According to rev-vdW-DF2, Al(CH3)2F* → Al(CH3)2* + F* on Rh(211) (remark: the barrier may be far too high, as the path may not begin at the reactant's lowest pose) has an Al-F bond length in the transition state (breaking bond) of 2.64 Å, a TS imaginary mode frequency with a frozen slab (absolute value) of 172 cm^-1, a net Bader charge of the adsorbate at the transition state of 0.43 e and a zero-point energy contribution to the forward activation barrier of -0.02 eV.

At the rev-vdW-DF2 level, AlF3* → AlF2* + F* on the Al-terminated Al3Ti(110) surface shows an Al-F bond length in the transition state (breaking bond) of 3.01 Å, a TS imaginary mode frequency with a frozen slab (absolute value) of 128 cm^-1, a net Bader charge of the adsorbate at the transition state of -1.56 e and a zero-point energy contribution to the forward activation barrier of -0.03 eV.

According to rev-vdW-DF2, *AlFI2 → *AlI2 + *F on the Al/Ir-terminated IrAl(110) facet (remark: further bonds break past the saddle) has an Al-F bond length in the transition state (breaking bond) of 3.42 Å, a TS imaginary mode frequency with a frozen slab (absolute value) of 15 cm^-1, a net Bader charge of the adsorbate at the transition state of -0.12 e and a zero-point energy contribution to the forward activation barrier of -0.01 eV.

At the rev-vdW-DF2 level, AlF* → Al* + F* on Al-terminated Al3Ta(110) shows an Al-F bond length in the transition state (breaking bond) of 2.45 Å, a TS imaginary mode frequency with a frozen slab (absolute value) of 109 cm^-1, a net Bader charge of the adsorbate at the transition state of -0.66 e and a zero-point energy contribution to the forward activation barrier of -0.02 eV.

At the rev-vdW-DF2 level, the reaction Al(CH3CH(CH2)CH3)F* → Al(CH3CH(CH2)CH3)* + F* on Al-terminated γ-TiAl(110) shows an Al-F bond length in the transition state (breaking bond) of 3.67 Å, a TS imaginary mode frequency with a frozen slab (absolute value) of 47 cm^-1 and a zero-point energy contribution to the forward activation barrier of 0.00 eV.

At the rev-vdW-DF2 level, *AlF2 → *AlF + *F on the Al/Ni-terminated NiAl(110) facet shows an Al-F bond length in the transition state (breaking bond) of 2.85 Å, a TS imaginary mode frequency with a frozen slab (absolute value) of 40 cm^-1, a net Bader charge of the adsorbate at the transition state of -0.14 e and a zero-point energy contribution to the forward activation barrier of -0.02 eV.

At the rev-vdW-DF2 level, Al(CH3)F2* → Al(CH3)F* + F* on W(110) shows an Al-F bond length in the transition state (breaking bond) of 3.01 Å, a TS imaginary mode frequency with a frozen slab (absolute value) of 53 cm^-1, a net Bader charge of the adsorbate at the transition state of -0.37 e and a zero-point energy contribution to the forward activation barrier of -0.02 eV.

According to rev-vdW-DF2, the AlF* → Al* + F* step on the (110) surface of RhAl with mixed Al/Rh termination has an Al-F bond length in the transition state (breaking bond) of 2.39 Å, a TS imaginary mode frequency with a frozen slab (absolute value) of 136 cm^-1, a net Bader charge of the adsorbate at the transition state of 0.19 e and a zero-point energy contribution to the forward activation barrier of -0.03 eV.